Computed values

r2SCAN meta-GGA predicts that the (100) surface of Zn2CdS3 [Cmc21] (11.9 Å film) has a mean distance to the nearest neighbour of 2.324 Å, a distance between the film's outermost nuclei of 10.30 Å and a shortest distance between two atoms of 2.241 Å. PBE+D3(BJ) predicts that a two-dimensional crystal of monoclinic In1 Sb3 Te6 [Pm, No. 6] (1-layer-thick film) has a mean distance to the nearest neighbour of 2.985 Å, a height between the outermost atoms of 7.350 Å, a lattice constant a of 4.250 Å and a lattice constant b of 7.296 Å. DFT (PBEsol) gives the (110) face of tetragonal O4 Si1 W1 [I41md, No. 109] (slab thickness = 8.7 Å) a mean distance to the nearest neighbour of 1.738 Å, a distance between the film's outermost nuclei of 8.371 Å and a shortest distance between two atoms of 1.619 Å. DFT (PBE) gives a two-dimensional crystal of Bi1 Br1 I5 Sb1 a mean distance to the nearest neighbour of 2.994 Å, a height between the outermost atoms of 3.679 Å, a lattice constant a of 7.635 Å, a lattice constant b of 7.644 Å, a mean distance from I to its 2 nearest neighbours of 3.086 Å and a mean distance from Br to its 2 nearest neighbours of 2.898 Å. DFT (PBE) gives the (11-20) face of rhombohedral LiNbO3 [R3c, No. 161] (slab thickness = 7.8 Å) a mean distance to the nearest neighbour of 1.879 Å, a distance between the film's outermost nuclei of 8.143 Å and a shortest distance between two atoms of 1.767 Å. DFT (PBE) predicts that the (010) face of orthorhombic C3 Nb1 Ta1 V1 [Imm2, No. 44] (slab thickness = 8.8 Å) has a mean distance to the nearest neighbour of 2.092 Å, a distance between the film's outermost nuclei of 6.713 Å and a shortest distance between two atoms of 1.978 Å. DFT (PBEsol) predicts that a (100) film of Mg4ZnO5 (about 9 Å thick ({211} on the underlying cubic axes), with Cu for the outermost Mg) has a mean distance to the nearest neighbour of 1.973 Å, a height between the outermost atoms of 7.545 Å and a distance from a replaced site to the nearest atom of the rest of the film of 1.867 Å. DFT-LDA predicts that the (11-20) face of NiAs-type PtBi (slab thickness = 6.5 Å) has a mean distance to the nearest neighbour of 2.750 Å, a distance between the film's outermost nuclei of 4.346 Å and a shortest distance between two atoms of 2.721 Å. DFT (PBEsol) gives the (010) face of monoclinic C2 Nb1 Ta1 [C2/m, No. 12] (slab thickness = 7.9 Å) a mean distance to the nearest neighbour of 2.138 Å, a distance between the film's outermost nuclei of 6.313 Å and a shortest distance between two atoms of 2.070 Å. DFT-LDA predicts that a (100)-cut slab of Ge1 Pt2 Si1 (~7 Å thick, indexed on the ordered crystal's axes, outermost Ge replaced by Zr) has a mean distance to the nearest neighbour of 2.435 Å, a height between the outermost atoms of 5.786 Å and a distance from a replaced site to the nearest atom of the rest of the film of 2.625 Å. rev-vdW-DF2 predicts that a sheet of Sb2Se2Te [R3m] (1 layer) has a mean distance to the nearest neighbour of 2.922 Å, a height between the outermost atoms of 7.020 Å and a lattice constant a of 4.116 Å. DFT (PBEsol) predicts that a (10-10)-cut slab of Ga1 N1 (thickness ≈ 8 Å, Al substituted for the outermost Ga) has a mean distance to the nearest neighbour of 1.851 Å, a height between the outermost atoms of 6.268 Å and a distance from a replaced site to the nearest atom of the rest of the film of 1.777 Å. r2SCAN meta-GGA predicts that the (010) surface of SrCaZn4P4 [C2/m] (8.0 Å film) has a mean distance to the nearest neighbour of 2.486 Å, a distance between the film's outermost nuclei of 6.267 Å and a shortest distance between two atoms of 2.332 Å. DFT (PBEsol) predicts that the (11-20) surface of TlBiTe2 [R-3m] (9.0 Å film) has a mean distance to the nearest neighbour of 3.011 Å, a distance between the film's outermost nuclei of 6.868 Å and a shortest distance between two atoms of 2.916 Å. r2SCAN+rVV10 gives a two-dimensional crystal of monoclinic Pt1 S2 Se2 Sn1 [Pm, No. 6] (thickness of 2 layers) a mean distance to the nearest neighbour of 2.473 Å, a height between the outermost atoms of 8.646 Å and a mean spacing of the layers of 5.738 Å. DFT (PBEsol) gives the (001) face of monoclinic Cr2 S4 Ti1 [C2/m, No. 12] (slab thickness = 5.3 Å) a mean distance to the nearest neighbour of 2.313 Å, a distance between the film's outermost nuclei of 2.968 Å and a shortest distance between two atoms of 2.230 Å.